Calculations on an In atom (bonded to 5 O at 2.06 to 2.14 Å) in amorphous In-Zn oxide (In:Zn = 2:1) (defect-free, quenched sample 7) with HSE06 on r2SCAN geometries (remark: such values missed their lab check, which had only other elements; a learned potential made the glass) yield a QCC C_Q for In-115 of 156 MHz.